According to HSE06 on r2SCAN geometries, an In atom (bonded to 5 O; to 6 O without the defect; 2.35 Å from the defect) at an O vacancy holding one H (charge +1; as H on metal; the missing O was bonded to 1 In, 2 Ga and 1 Zn; nearest metals Ga at 1.9 Å, Zn at 2.1 Å, In at 2.3 Å, Ga at 2.5 Å and Ga at 2.9 Å) in am-InGaZnO4 (remark: such values missed their lab check, which had only other elements; a learned potential made the glass) has a quadrupole coupling C_Q of ¹¹⁵In of 345 MHz.